1. clean Al(111) surface, Cl atom (bonded to Al of the surface) of the adsorbed product of the step WCl5 → WCl4* + Cl*, θ = 0.91 nm⁻²: r2SCAN on r2SCAN+rVV10 geometries (remark: the product may have lower forms) Bader charge of Cl (ground state) -0.81 e, Bader charge of Cl (with the core hole, counting its charge) -0.09 e, adsorbate's gain of Bader electrons with the core hole (which overstates the charge transfer) 0.41
2. adsorbate-free (100) surface of Si$_{0.5}$Ge$_{0.5}$ with p(2×2)-ordered tilted dimers, Cl atom (bonded to Ta; Cl-Ta 2.31 Å; one of 3 alike) of intact adsorbed TaCl5, θ = 0.82 nm⁻²: r2SCAN on r2SCAN+rVV10 geometries (remark: one random arrangement of the alloy; partly dissociated, with a bond stretched by over 18%) Bader charge of Cl (ground state) -0.54 e, range of the initial-state Cl 2p3/2 shifts over the like atoms (highest less lowest) 0.11 eV
3. bare θ-TaN(0001), ending in Ta, Cl atom (bonded to 3 Ta of the surface; one of 2 alike) of reacted HfCl4 (split into Cl2Hf (on Ta) and 2 × Cl (on Ta)), θ = 1.12 nm⁻²: r2SCAN on r2SCAN+rVV10 geometries (remark: the surface is metastable, as it has a lower form; other products may be lower) Bader charge of Cl (ground state) -0.73 e, Bader charge of Cl (with the core hole, counting its charge) -0.20 e, adsorbate's gain of Bader electrons with the core hole (which overstates the charge transfer) 0.55
4. clean W(110) surface, Cl atom (bonded to 3 W of the surface; one of 2 alike) of reacted WCl6 (split into Cl4W (on W) and 2 × Cl (on W)), θ = 0.88 nm⁻²: r2SCAN on r2SCAN+rVV10 geometries (remark: other products may be lower) Bader charge of Cl (ground state) -0.64 e, Bader charge of Cl (with the core hole, counting its charge) -0.12 e, adsorbate's gain of Bader electrons with the core hole (which overstates the charge transfer) 0.56, range of the initial-state Cl 2p3/2 shifts over the like atoms (highest less lowest) 0.13 eV
5. GaN(10-10), with one NH2 on each top Ga and one H on each top N, Cl atom (bonded to Mo; Cl-Mo 2.32 Å) of intact adsorbed MoO2Cl2, coverage 1.01 per nm²: r2SCAN on r2SCAN+rVV10 geometries Bader charge of Cl (ground state) -0.53 e, Bader charge of Cl (with the core hole, counting its charge) 0.10 e, adsorbate's gain of Bader electrons with the core hole (which overstates the charge transfer) 0.22
6. NH-terminated TiN(111) (1 ML of NH on the sites of the next N layer), Cl atom (bonded to Hf; accepting 2 H bonds from N; one of 4 alike) of intact adsorbed HfCl4, θ = 1.08 nm⁻²: r2SCAN on r2SCAN+rVV10 geometries (remark: an idealized termination) Bader charge of Cl (ground state) -0.66 e, Bader charge of Cl (with the core hole, counting its charge) 0.03 e, adsorbate's gain of Bader electrons with the core hole (which overstates the charge transfer) 0.39
7. ZrO$_{2}$($\bar{1}$11) (monoclinic, hydroxylated, bridging OH at 4.5 nm⁻²), Cl atom (bonded to Zr of the surface) of intact adsorbed Si2Cl6, θ = 0.75 nm⁻²: r2SCAN on r2SCAN+rVV10 geometries (remark: partly dissociated, with a bond stretched by over 18%; a bond of the surface opens) Bader charge of Cl (ground state) -0.73 e, Bader charge of Cl (with the core hole, counting its charge) -0.03 e, adsorbate's gain of Bader electrons with the core hole (which overstates the charge transfer) 0.19
8. Si(111):H with a single H on every topmost Si atom, Cl atom (in ClOS; bonded to S) of reacted SOCl2 (split into ClOS (on Si) and Cl (on Si)), θ = 0.87 nm⁻²: r2SCAN on r2SCAN+rVV10 geometries (remark: other products may be lower; less sure, as electrons probably drifted into a level that the hole pulls down) Bader charge of Cl (with the core hole, counting its charge) 0.23 e, adsorbate's gain of Bader electrons with the core hole (which overstates the charge transfer) 0.24